RbCdIrBr4Cl2 (C2, #5), +1.2% (100) biaxial strain by optB88-vdW → calculated E_gap 1.70 eV
Sn2Zn2SeTe3 (R3m, #160) by r2SCAN+rVV10 → calculated E_gap 0.00 eV
Sr2AgO2I (R-3m) by GW (G0W0@r2SCAN) → calculated E_gap 4.33 eV
Sb3AsS2Se4 (Cm, #8) by SCAN0 → calculated E_gap 1.17 eV
LiIrSe2 (R-3m, #166), -1.5% (11-20) biaxial strain by revPBE0 → calculated E_gap 2.34 eV
CdAlBiTe (Cm, #8) by rev-vdW-DF2 → calculated E_gap 0.00 eV
Zn3CdAl4As4O4 (P1, #1) by GW (G0W0@r2SCAN) → calculated E_gap 1.48 eV
RbK2ReO4 (I-4, #82), biaxially strained by +1.6% in the (001) plane, cell otherwise fixed by DFT-HSE06 → calculated E_gap 3.38 eV
Ga4In2PSb5 (P3m1), +2.4% biaxial strain in the (11-20) plane, other dimensions held by DFT (LDA) → calculated E_gap 0.00 eV
R-Nb2O5, -1% [001] uniaxial strain by HISS → calculated E_gap 4.44 eV [measured: unstrained Nb2O5 (phase not stated): band gap = 3.41 eV]
In2S3 (C2/m, #12) by HLE17 → calculated E_gap 1.18 eV [measured: In2S3 (β, I41/amd): band gap = 2.1 eV (indirect)]
Li12BiSb3 (Pm-3m, #221) by DFT-HSE06 → calculated E_gap 0.91 eV
ordered Cd0.2Zn0.8O (R3m, #160), +2% (0001) biaxial strain by DD-r2SCANH → calculated E_gap 2.26 eV
Ag7Cu (Fm-3m, #225) by LDA (VWN) → calculated E_gap 0.00 eV
β-MoSi2 (P6222, #180), -2.4% (10-10) biaxial strain by BLYP → calculated E_gap 0.00 eV
GaNbO4 (I-4m2, #119), constrained to the AlNbO4 lattice by LDA (VWN) → calculated E_gap 1.81 eV
BaTa2As2O11 (R-3m, #166), -2.4% (11-20) biaxial strain by CAM-B3LYP → calculated E_gap 7.60 eV
MgCd2BeSe4 (Pm, #6) by DFT-HSE06 → calculated E_gap 2.31 eV
RhCu2 (Immm, #71) by DFT-HSE06 → calculated E_gap 0.00 eV
Ta6GaSi (Pm-3, #200) by DFT-r2SCAN → calculated E_gap 0.00 eV
Mn2B (I4/mcm, #140), +2% (100) biaxial strain by HSEsol → calculated E_gap 0.00 eV [measured: unstrained Mn2B (phase not stated): band gap = 0 eV (a metal, no gap)]
AlB3P2Sb2 (Cmm2), at 12 GPa by DFT-HSE06 (remark: doubtful) → calculated E_gap 0.24 eV
CaNbVO6 (Cm) by DFT-HSE06 → calculated E_gap 4.18 eV
Zn2CdHgS3Se (Pm, #6) by DFT-r2SCAN → calculated E_gap 0.98 eV
ScIrRhGa (F-43m, #216) by DFT-HSE06 → calculated E_gap 0.00 eV
Ca2AlO4 (I4/mmm, #139) by rMS-RPBEl → calculated E_gap 0.00 eV
BeTe (P-3m1, #164) by HSE06+D3(BJ) → calculated E_gap 2.58 eV [measured: BeTe (F-43m): band gap = 2.8 eV]
Ba2CaB2O6 (C2/m, #12) by DFT-r2SCAN → calculated E_gap 4.81 eV
B2PSb (R3m, #160), +2% [11-20] uniaxial strain by DFT-HSE06 → calculated E_gap 0.70 eV
MgZrO3 (R3c, #161) by SG4 → calculated E_gap 4.77 eV
rock salt WC, constrained to the TiC lattice by DFT-PBEsol → calculated E_gap 0.00 eV [measured: unstrained WC (cubic, Fm-3m): band gap = 0 eV (a metal, no gap)]
Ti2HgIBr3 (Cm, #8) by DFT-r2SCAN → calculated E_gap 0.25 eV